Computed values

- Cr3Fe (Cmcm), -0.8% biaxial strain in the (001) plane: PET-OMat-S (machine-learned potential) strain energy per atom 1.640 meV atom⁻¹, mean biaxial stress (tension positive) -2.896 GPa
- SrCaCuO2F2 (Cmcm, no. 63), using the SrPbCuO2F2 cell parameters: r2SCAN θ_D from elastic constants 423.5 K
- Sc3Ru2Ga (P4/mmm, no. 123): PBEsol computed VBM–CBM gap 0.00 eV
- Zn3CuSe4 (P-43m, no. 215): r2SCAN computed VBM–CBM gap 0.00 eV
- C4H8N2O3 (P21): SCAN average electron effective mass 2.54 m_0
- BaAu4Sn (F-43m, no. 216): HSE06 computed VBM–CBM gap 0.00 eV
- Sc3CoCu2 (P4/mmm, no. 123): MACE-MPA-0 (machine-learned potential) volume 16.6 Å³/atom
- Mn4Fe2PbSi (P-4m2, no. 115): PBEsol (remark: doubtful) a 4.026 Å, c-axis length 5.992 Å, density ρ 9.687 g/cm3, avg. NN distance r_NN 2.463 Å